Q: What does scalar-relativistic r2SCAN give for an isolated pair of neutral Ca and In atoms (lowest electronic state found, the interaction energy over the bare nuclei's repulsion) (remark: not checked against measurements)?
A: The screening function of the repulsive pair potential at 0.25 Å is 0.180, the screening function of the repulsive pair potential at 0.3 Å is 0.142, the screening function of the repulsive pair potential at 0.35 Å is 0.112, the screening function of the repulsive pair potential at 0.4 Å is 0.0898, the screening function of the repulsive pair potential at 0.45 Å is 0.0732 and the screening function of the repulsive pair potential at 0.5 Å is 0.0607.

Task: estimate the ωB97X-D3(BJ) result for the pre-reactive complex for gas-phase ligand exchange between MoO₂F₂ and AlI₃ to form MoO₂FI and AlFI₂ (singlet).
Answer: molar entropy at 298 K and 1 bar referenced to the isolated reactants -168.8 J/(mol K), length of the extra oxygen-aluminum bond connecting the two reaction partners 1.81 angstrom, Mayer bond order of the extra oxygen–aluminum bond connecting the two reactant fragments 0.72 and net charge of the first reactant fragment from Hirshfeld population analysis -0.02 e

Task: estimate the r2SCAN meta-GGA result for an O atom (neighbours In at 2.05 Å (which has 5 O), In at 2.06 Å (5 O), In at 2.14 Å (5 O); 2.54 Å from the defect) at an O vacancy holding one H (charge -1; as H on metal; the missing O was bonded to 3 In and 1 Zn; nearest metals In at 1.9 Å, In at 2.2 Å, In at 2.2 Å, In at 2.4 Å and Zn at 2.9 Å) in amorphous In-Ga-Zn-O (In:Ga:Zn = 4:2:3) (remark: not checked against measurements; a learned potential made the glass; it may ionize in a larger cell; metals trap two of the electrons, and in HSE06 such forms are almost never as stable as charge +1; without the cell's charged background, about 0.2 eV higher per unit of positive charge; with the core hole its sign may differ).
Answer: ΔE_B(O 1s, initial state) with respect to the pristine-film O average -1.42 eV and initial-state contribution to the O 1s binding energy shift, referenced to the same atom with no defect present -1.18 eV

Task: estimate the r2SCAN meta-GGA result for V_O + F near the interface of a-HfO₂ on a-In₃GaZn₂O₈ (2.9 Å into the amorphous In3GaZn2O8 from interface 1) (remark: one site in one model; includes a wider rearrangement of the stack; a lower structure may be missing; not checked against measurements).
Answer: passivation energy with respect to molecular F₂ for E_F at midgap of amorphous In₃GaZn₂O₈ (exothermic < 0) -3.39 eV and E_reaction (passivation by HF, −1/2 H₂) at E_F = E_midgap of a-In₃GaZn₂O₈, negative for exothermic -0.57 eV

Task: estimate the r2SCAN+rVV10//rev-vdW-DF2 result for Mo(NH₂)Br₄* dissociation to Mo(NH)Br₄* and H* on the Mo/N termination of β-Mo₂N(001) (remark: the same calculation in rev-vdW-DF2 missed its lab check; may include the slab's own magnetism).
Answer: energy barrier for the surface reaction from the adsorbed initial state 1.65 eV

Q: What does DFT (PBEsol) give for As on Si's site in B20 CoSi (P213) (remark: a doubtful electronic state; not checked against measurements)?
A: The elastic dipole P, with P_ij = P δ_ij (positive for expansion of the host) is 4.3 eV.

Task: estimate the r2SCAN+rVV10 result for a tetragonal BaTiO₃(001) thin film (space group P4mm) with silver (001) top and bottom electrodes shorted together (16 cation planes thick, ending in TiO2 below and BaO above, fcc Ag strained to fit the film, abrupt single-domain model, polarized toward the top interface, at the interface that the polarization points toward) (remark: not checked against measurements).
Answer: areal density of contacts between barium in the film and silver in the electrode 31.8 per nm², minimum distance between Ba in the film and Ag in the electrode 3.33 angstrom and average Ba(film)–Ag(electrode) bond length 4.06 angstrom

Q: What does RPBE give for tungsten (W) (Im3̄m, #229) (in uniaxial strain normal to (110), lateral lattice held)?
A: The σ_true (tension, ε = 1.2%) is 5.69 GPa, the σ_true (tension, ε = 3%) is 13.3 GPa, the σ_true (tension, ε = 6%) is 24.2 GPa, the σ_true (tension, ε = 9%) is 32.6 GPa, the σ_true (tension, ε = 12%) is 38.6 GPa and the σ_true (tension, ε = 15%) is 42.7 GPa.

Q: What does rev-vdW-DF2 give for the reaction CCHCHCHCCHCHC* → CHCHCHC* + CCHCHC* on Rh(111) precovered with 3.0 I per nm² (1.01 nm² cell) (remark: this method missed its lab check on clean surfaces' barriers)?
A: The energy barrier for the surface reaction from the adsorbed initial state is 1.15 eV, the E_a,rev (from separately adsorbed products) is 1.32 eV and the transition-state energy relative to that on the clean surface, both referenced to the gas phase is 0.60 eV.

Task: estimate the HSE06 ΔSCF on r2SCAN geometries result for a random atom in a-InGaZnO₄ at a low density of 4.75 g/cm³ (defect-free) (remark: not checked against measurements; a learned potential made the glass).
Answer: Zn 2p XPS binding-energy shift from the element's average in the defect-free film (mean over the 4 sites 3-fold coordinated by O) 0.56 eV and Zn 2p XPS binding-energy shift from the element's average in the defect-free film (mean over the 12 sites 4-fold coordinated by O) -0.19 eV

Q: What does DFT-LDA give for the polar Pca2₁ phase of ZrO₂ with 3.12 cat.% Y and F on 1.56% of anion sites (stress-free, one quasi-random Zr31YO63F cell) (remark: not checked against measurements)?
A: The isotropic aggregate bulk modulus, (K_V + K_R)/2 is 223 GPa and the G_VRH is 108 GPa.

Task: estimate the PBEsol (partly with r2SCAN force constants) + T-matrix and Boltzmann transport result for a substitutional La impurity at the Si site (La_Si) in beta-silicon nitride (charge -1, La relaxed off the site, like an interstitial beside a vacancy, no free-carrier scattering, averaged over directions) (remark: the same calculation in r2SCAN missed its lab check on dopants that give free carriers; the defect's scattering is probably a little low; this method makes the pure crystal's conductivity far too high).
Answer: lattice thermal conductivity at room temperature for a defect concentration of 1 × 10¹⁷ cm⁻³ 162 W/m·K, lattice thermal conductivity κ_L (300 K, 1e18 defects/cm³) 155 W/m·K, k_L (300 K, defect conc. 1e19 cm⁻³) 118 W/m·K and 300 K lattice thermal conductivity at a defect density of 1E20 cm-3 47.0 W/m·K

Task: estimate the transition-state theory on optB88-vdW//r2SCAN+rVV10 result for the reaction Ru(EtCp)2 → C14H17Ru* + H* (by C-H scission; Ru(EtCp)2 = bis(ethylcyclopentadienyl)ruthenium) at a full inhibitor layer of benzaldehyde (bound by benzaldehyde → C7H5O* + ½ H2; 2.5 per nm²), less one molecule per cell, on bare (0001) face of ruthenium (1.57 nm² cell, gas at 10 Pa) (remark: not checked against measurements; with estimated vibrations).
Answer: Arrhenius activation energy at 250 °C, relative to the adsorbed state 0.62 eV, decadic logarithm of the rate coefficient in s⁻¹ for reaction out of the adsorbed state at 250 °C 6.8, log10 of the reverse rate constant in s⁻¹ at 250 °C 8.7 and log10 γ (γ = reaction probability per collision) at 250 °C -0.1

Q: What does r2SCAN meta-GGA give for the C11b MoSi₂(110) homojunction with an interfacial fluorine coverage of 2.8 atoms/nm² (listed from the bottom up, close-packed rows parallel) (remark: an idealized interface)?
A: The mean Bader charge of the interlayer's F atoms is -0.94 e, the closest F-Si approach is 1.74 angstrom and the closest F-Mo approach is 3.26 angstrom.

Q: What does HSE06 on r2SCAN geometries give for an O atom (bonded to 2 In and 1 Ga at 1.95 to 2.25 Å) in amorphous In-Ga-O with In:Ga = 2:1 (defect-free, quenched sample 2) (remark: such values missed their lab check; a learned potential made the glass)?
A: The ¹⁷O quadrupole coupling constant (C_Q) is -5.88 MHz.

Task: estimate the HISS result for V_O defect in the interface region of HfO₂ on GaN(0001) (2.5 Å into the amorphous HfO2 from interface 1, the Ga face, (0001), of GaN against HfO2, at a site bonded to 3 Hf, Fermi level at the VBM of GaN, against O2 molecules) (remark: one site in one model; not checked against measurements).
Answer: formation energy (q = +1) 1.63 eV